crystal & symmetry & system & method & remark & result & measured \\
\hline
Ge₂CO₆ & C2, #5 & - & DFT-PBEsol & - & CBM effective mass 0.52 m₀ & - \\
LuSc2Mn3O9 & P63cm & - & PBE+U & - & lattice parameter along the a axis 5.964 Å; cell length c 11.36 Å & - \\
ordered Hf₀.₅Zr₀.₅O₂ & Pmmn, #59 & - & vdW-DF-cx & doubtful & hole effective mass (harmonic mean over directions) 1.191 m₀ & - \\
TiGeSi & F222, #22 & +0.5% (001) biaxial strain & MACE-MPA-0 (machine-learned potential) & - & cell volume per atom 15.2 Å³/atom & - \\
NiCu₂Al₃ & P4/mmm, #123 & - & DFT-PBEsol & - & D(E) averaged from about 0.2 eV below to about 0.2 eV above EF 0.216 states/eV per atom & - \\
Na₂CoNiO₄ & P3̄m1, #164 & - & DFT (LDA) & - & D(E) averaged from about 0.2 eV below to about 0.2 eV above EF 0.384 states/eV per atom; spin polarization near the Fermi level 81.48 %; maximum local spin moment 0.716 Bohr magnetons & - \\
ScTaPd₂Ge₂ & R3m, #160 & - & DFT-PBEsol & - & calculated minimum direct band gap 1.222 eV & - \\
Hf2ZrNbO8 & Pmm2 & +1.2% biaxial strain in the (010) plane & DFT (LDA) & - & lattice parameter along the a axis 3.569 Å; unit-cell parameter b 3.495 Å; cell length c 10.20 Å; density ρ 8.737 g/cm³; avg. NN distance rNN 2.040 Å; shortest center-to-vertex distance in the Hf coordination polyhedron 2.041 Å & - \\
Li₂ZnSnSe₄ & I4̄, #82 & -1% (001) biaxial strain & optB88-vdW & - & hole effective mass (harmonic mean over directions) 0.427 m₀; total energy per atom referenced to zero strain 0.554 meV atom⁻¹; half-trace of the in-plane stress tensor (compression negative) -0.342 GPa & - \\
cubic gallium(III) antimonide & - & - & DFT-PBE & - & ΔEf -0.16 eV per atom & formation enthalpy = -43.9 kJ/mol, or -0.227 eV/atom (298 K) \\
Sr₂RuSnO₆ & Fm3̄m, #225 & - & DFT-PBEsol & - & net magnetization 0.20 μ_B/atom & - \\
Cu₂HgGeTe₄ & I4̄2m, #121 & at a pressure of 4 GPa & DFT-PBEsol & - & cell volume per atom 26.4 Å³/atom & - \\
Ca₅ZnO₆ & P6̄m2, #187 & +3% (0001) biaxial strain, out-of-plane dimension fixed & DFT (r2SCAN) & - & avg. NN distance rNN 2.248 Å; shortest center-to-vertex distance in the Zn coordination polyhedron 2.121 Å; largest Zn–ligand distance in the first coordination shell 2.348 Å & - \\
MgAg4Cd2Sn & R-3m & - & DFT-PBE & - & D(E) averaged from about 0.2 eV below to about 0.2 eV above EF 0.271 states/eV per atom & - \\
Hf2ZrSiO8 & R3m & - & DFT-PBEsol & - & cell volume per atom 10.0 Å³/atom & - \\
carbon & R3̄, #148 & - & r2SCAN+D3(BJ)-ATM & doubtful: it includes the strain energy of another functional's geometry & total energy with respect to the diamond structure 862.3 meV atom⁻¹ & - \\
Ba₃FeNb₂O₉ & C2/m, #12 & - & PBE+U & - & maximum local spin moment 3.750 Bohr magnetons & - \\
caesium iodide & Fm3̄m, #225 & -1.5% (001) biaxial strain & DFT-PBEsol & - & wavenumber of the lowest-lying optical phonon at the Brillouin zone centre (negative if imaginary) 58.97 1/cm & - \\
MgAl2HfO6 & Pmma & Pmma order with 67% unlike pairs & DFT-PBE & - & hole effective mass (harmonic mean over directions) 1.211 m₀; highest zone-center phonon frequency of the computed cell 762.4 1/cm; relative energy vs. Imm2 ordering 1.226 meV atom⁻¹ & - \\
Hf2ZrO6 & Immm & - & DFT (r2SCAN) & doubtful: it includes the strain energy of another functional's geometry & ΔEf -3.72 eV per atom & - \\
ScInNb₂S₄Se₄ & - & isolated sheet, biaxial in-plane strain ε = +4% & DFT-PBEsol & doubtful & E_vac − E_CBM 5.53 eV & - \\
ordered Mg₀.₅Zn₀.₅O & R3̄m, #166 & -2.4% (0001) biaxial strain & DFT-PBEsol & - & lattice strain perpendicular to the (0001) planes 1.508 % & - \\
LaAl₂Zn₂ & P3̄m1, #164 & - & DFT-PBE & - & ΔEf -0.13 eV per atom & - \\
fluorite-type cobalt disilicide & - & -1% (111) biaxial strain & GFN1-xTB (tight binding) & - & total energy per atom referenced to zero strain 1.875 meV atom⁻¹; half-trace of the in-plane stress tensor (compression negative) -2.313 GPa & - \\
Ti₃WC₄ & Pm3̄m, #221 & - & PET-MAD-S 1.6 (machine-learned potential) & - & cell volume per atom 10.2 Å³/atom & - \\
dimagnesium silicate & P3̄m1, #164 & - & DFT-PBE & - & ΔEf -2.50 eV per atom & Mg2SiO4 (Pnma): formation enthalpy = -2174 kJ/mol (298 K) \\
CaCdCo₄O₈ & F4̄3m, #216 & at a pressure of 20 GPa & DFT-PBE & - & lattice parameter along the a axis 8.199 Å; density ρ 6.220 g/cm³; avg. NN distance rNN 1.917 Å; shortest center-to-vertex distance in the Cd coordination polyhedron 2.068 Å; largest Cd–ligand distance in the first coordination shell 2.068 Å; relative volume variation -8.829 % & - \\
Co5Pd2 & C2/m & +3% biaxial strain in the (100) plane & LDA (VWN) & - & D(E) averaged from about 0.2 eV below to about 0.2 eV above EF 1.119 states/eV per atom; spin polarization near the Fermi level -71.64 %; maximum local spin moment 1.808 Bohr magnetons & - \\
Sr₂HfTiO₆ & C2/m, #12 & keeping the Sr₂HfSnO₆ lattice & optB88-vdW & doubtful & hole effective mass (harmonic mean over directions) 1.744 m₀ & - \\
RbKCu2O4 & Amm2 & - & DFT-PBEsol & - & largest Rb–ligand distance in the first coordination shell 2.878 Å & - \\
sodium nitrite & Imm2, #44 & [010] axis strained uniaxially by -1% & PBEsol+D3 & doubtful & hole effective mass (harmonic mean over directions) 5.334 m₀ & - \\
AlB₅N₆ & P6̄2m, #189 & [11̄00] axis strained uniaxially by -4.5% & GFN1-xTB (tight binding) & - & total energy per atom referenced to zero strain 37.90 meV atom⁻¹; uniaxial normal stress (compression negative) -26.59 GPa & - \\